Simulation summary

According to PBE, ordered In0.25Sc0.75N (Pmm2, no. 25) ((001) in-plane biaxial strain of +3%, no out-of-plane cell relaxation) has a CBM effective mass of 0.36 mₑ. At the PET-OMAD-S (machine-learned potential) level, InGaP2 (Cm) (at 1.5 GPa) shows a volume of 22.2 Å3/atom.